DFT results

DFT (r2SCAN) gives Mn13Ge2 in P-1 a magnetization M of 0.00 μB/atom.
DFT (r2SCAN) gives V3SiN in Cmcm a magnetization M of 0.00 μB/atom.
r2SCANh gives Bi14WO24 in P1 a magnetization M of 0.00 μB/atom.
DFT (r2SCAN) gives Sm2MgPtO6 in P21/c (remark: 4f moments left out) a magnetization M of 0.00 μB/atom.
hybrid DFT (HSE06) gives Er2Si2O7 in C2/m (remark: 4f moments left out) a magnetization M of 0.00 μB/atom.
DFT (r2SCAN) gives HfRhSi in Pnma a magnetization M of 0.00 μB/atom.
DFT (r2SCAN) predicts that LiSnBr3 in R3c has a magnetization M of 0.00 μB/atom.
DFT (r2SCAN) gives Sr in Fm-3m a magnetization M of 0.00 μB/atom.
r2SCAN+rVV10 predicts that BaIn3Sn2 in C2/m has a magnetization M of 0.00 μB/atom.
hybrid DFT (HSE06) gives rhombohedral PbNb2O6 in R3m a magnetization M of 0.00 μB/atom.
DFT (r2SCAN) gives ScRu2P2 in I4/mmm a magnetization M of 0.00 μB/atom.
r2SCAN+U predicts that Fe14O15 in P-1 has a magnetization M of 0.00 μB/atom.
DFT (r2SCAN) predicts that CuMnGaS3 in Cm has a magnetization M of 0.00 μB/atom.
r2SCAN+rVV10 predicts that zinc-blende MgO has a magnetization M of 0.00 μB/atom.
hybrid DFT (HSE06) gives RbBiZnTe3 in Cmcm a magnetization M of 0.00 μB/atom.
DFT (r2SCAN) predicts that double perovskite Cs2NaInF6 has a magnetization M of 0.00 μB/atom.
r2SCAN+rVV10 predicts that CuPN2 in I-42d has a magnetization M of 0.00 μB/atom.
r2SCAN+rVV10 predicts that TaNb4Sb4 in I4/m has a magnetization M of 0.00 μB/atom.
r2SCAN+rVV10 predicts that AgS2 in Pa-3 has a magnetization M of 0.00 μB/atom.
DFT (r2SCAN) predicts that Y4GeSe3 in I4/mmm has a magnetization M of 0.00 μB/atom.
DFT (r2SCAN) predicts that MnP-type WP has a magnetization M of 0.00 μB/atom.
DFT (r2SCAN) gives Sr2AuIn3 in Cm a magnetization M of 0.00 μB/atom.
r2SCAN+rVV10 predicts that La2Te in I4/mmm has a magnetization M of 0.00 μB/atom.
DFT (r2SCAN) gives SrAgAs in P63/mmc a magnetization M of 0.00 μB/atom.
DFT (r2SCAN) predicts that Mg30CdZnO32 in P4/mmm has a magnetization M of 0.00 μB/atom.
hybrid DFT (HSE06) gives HfGe2O6 in C2/c a magnetization M of 0.00 μB/atom.
r2SCAN+rVV10 gives Sr2ZnGeSi2 in Pmm2 a magnetization M of 0.00 μB/atom.
r2SCAN+U predicts that ZnFeRhO4 in Imma has a magnetization M of 0.00 μB/atom.
DFT (r2SCAN) gives filled β-Mn-type Mo3Ni2N a magnetization M of 0.00 μB/atom.
DFT (r2SCAN) gives YAs5O14 in Pnma a magnetization M of 0.00 μB/atom.
DFT (r2SCAN) predicts that Pd8Ge in I4/mmm has a magnetization M of 0.00 μB/atom.
DFT (r2SCAN) predicts that BaZnBe2O4 in P-62c has a magnetization M of 0.00 μB/atom.